near-interfacial V_O defect containing 2 added H atoms, a-Al2O3 on a-SiO2, 2.6 Å from interface 1 on the amorphous Al2O3 side | DFT-HSE06 (remark: one site in one model; a nearby site is lower; a lower state of another sort isn't counted; a lower structure may be missing; the passivant doesn't stay bonded at the defect; an unsure charge correction; not checked against measurements) | binding energy (positive if bound) relative to 2 separate atoms of interstitial H 2.1 Å into the amorphous Al2O3, Fermi level at the VBM of amorphous Al2O3: -0.05 eV